{"compound": "free-standing HfO2 slab (parent phase: non-polar orthorhombic Pbcn, orientation: (111), cation layers: 5)", "system": "indices for (a, b, c) = (4.9, 5.7, 5.2) Å, 2 H2O(ads) per 48 Å² on each side", "method": "r2SCAN+rVV10", "remark": "not checked against measurements", "effective coordination number in cation layer 1 from the surface, averaged over both faces": 5.5, "effective coordination number in cation layer 2 from the surface, averaged over both faces": 5.9, "effective coordination number in cation layer 3 from the surface, averaged over both faces": 5.9}
{"compound": "Hf0.5Zr0.5O2 (polar orthorhombic Pca2₁) doped with Ca on 3.12% of the cation sublattice and charge-balanced by vacancies on 1.56% of O sites", "system": "(001) film with εxx = εyy = -1% in the film plane, one Zr16Hf15CaO63 SQS supercell, homogeneous reversal via space group Pbcm, O atoms traversing the cation planes", "method": "r2SCAN", "remark": "the same calculation in r2SCAN+rVV10 missed its lab check; real films switch at far lower fields", "Ec (intrinsic, max. path slope, forward) [MV/cm]": 18.3, "intrinsic Ec from the steepest slope of the path (backward) [MV/cm]": 19.0}
{"compound": "non-crystalline In-Zn oxide of metal composition In:Zn = 5:1", "system": "In atom (bonded to 5 O; 3.53 Å from the defect) at an O vacancy holding two H (charge +2; as one H on metal and a hydroxyl; the missing O was bonded to 3 In; nearest metals In at 2.1 Å, In at 2.1 Å, In at 2.3 Å, In at 3.4 Å and In at 3.6 Å)", "method": "LAK on r2SCAN geometries", "remark": "such values missed their lab check, which had only other elements; a learned potential made the glass; includes a lasting rearrangement of the glass", "¹¹⁵In NMR quadrupolar coupling parameter C_Q [MHz]": 85}
{"compound": "vacuum-separated Hf0.5Zr0.5O2 (010) slab containing 8 cation layers and constructed from the monoclinic structure (space group P21/c)", "system": "Hf planes alternating with Zr planes, no capping or adsorbates", "method": "one-shot HSE06 on r2SCAN+rVV10 orbitals and geometries", "remark": "not checked against measurements; the k-mesh can miss a band edge", "E_vac − E_CBM(bulk) at the surface with the higher vacuum level [eV]": 3.45, "electron affinity from the bulk CBM at the surface with the lower vacuum level [eV]": 3.42}